Simulation summary

crystal; space group; method; shortest distance from Pb to its first shell of neighbours [Å]; longest distance from Pb to its first shell of neighbours [Å]
Pb7Sn2Si; Cm, No. 8; r²SCAN; 2.691; 3.021
SnPb3Se4; C2/m, No. 12; HSE06; 3.068; 3.097
PbSnCaSrTe4; P2/m, No. 10; HSE06; 3.288; 3.293
HgPb5Se6; C2/m, No. 12; HSE06; 2.982; 3.217